Computed values

When the reaction Si-O + HCl → Si-Cl + H-O of one molecule with one Si-O bond in MgSiO3 glass (one site chosen for a low-lying TS, bond length 1.57 Å, attacked Si neighbors: 4 O, leaving O neighbors: 1 Si + 1 Mg, Si–O–Mg angle: 117°) is calculated with rev-vdW-DF2 on r2SCAN+rVV10 geometries (remark: the same calculation in r2SCAN+rVV10 missed its lab check on reaction energies; a learned potential made the glass; other bonds change too; the search is unsure in glasses with a metal; the molecule splits at another bond first; the attacked bond doesn't fully break), the ΔEr with respect to the isolated gas molecule and the empty glass host (exothermic if < 0) is 1.22 eV. We ran RPBE//rev-vdW-DF2 on the reaction Hf(N(CH3)2)(NH3)(Cp)* → Hf(N(CH3)2)(NH2)(Cp)* + H* on Hf/N-terminated HfN(100) (remark: this method puts whole depositions too far uphill) and found that its surface reaction energy ΔE, each adsorbate in its own cell is -2.01 eV. When the reaction Zr(CH3CH(CH2)CH3)F3* + H* → ZrF3* + CH3CH(CH3)CH3* on Al-terminated D023-ZrAl3(110) is calculated with rev-vdW-DF2 (remark: this method puts whole depositions too far uphill), the surface reaction energy ΔE, each adsorbate in its own cell is 0.32 eV. We ran r2SCAN+rVV10//rev-vdW-DF2 on the reaction H2* → 2 H* on Rh(111) precovered with 1.9 hfac per nm² (1.57 nm² cell, hfac: hexafluoroacetylacetonate) (remark: not checked against measurements; the slab's lower magnetic state isn't used) and found that its surface reaction energy ΔE, each adsorbate in its own cell is -0.47 eV.